DFT results

RPBE//rev-vdW-DF2 predicts that atomic hydrogen on Rh(111) at a preadsorbed hfac coverage of 1.9 nm⁻² (1.57 nm² cell, hfac: hexafluoroacetylacetonate) (remark: the same calculation in rev-vdW-DF2 missed its lab check on clean surfaces) has a ΔE_f (vs. H2(g)) of -0.27 eV.